Simulation summary

Calculations on wurtzite Al0.75Sc0.25N doped with 16.7% Ga on the cation sites ((0001) layer under equibiaxial strain of +2%, one Al28Sc12Ga8N48 special quasi-random cell, domain-wall-free polarity inversion through the h-BN-like layered structure) with PBEsol (remark: the same calculation in r2SCAN+rVV10 missed its lab check; real films switch at far lower fields) yield an intrinsic coercive field from the path's steepest slope (forward) of 18.1 MV/cm and an intrinsic coercive field from the path's steepest slope (backward) of 17.8 MV/cm.

Calculations on Mo(C6H6)2(NH3) adsorbed on the Mo/N-terminated (001) surface of β-Mo2N with RPBE//rev-vdW-DF2 (remark: the same calculation in rev-vdW-DF2 missed its lab check) yield a formation energy (against Mo(s), CH4(g), NH3(g) and H2(g)) of 14.44 eV.

Calculations on the gas-phase reaction WF4 → WF3 + F with ωB97M(2)//PBE0-D3(BJ) yield a bond dissociation enthalpy at 298 K of 528.5 kJ/mol.

Calculations on dissociative electron ionisation of an isolated SbOCl2 molecule giving neutral SbOCl, Cl⁺ and 2 outgoing electrons with B2GP-PLYP-D3(BJ)//ωB97X-D3(BJ) (remark: not checked against measurements) yield a thermochemical threshold energy at 0 K of 14.38 eV.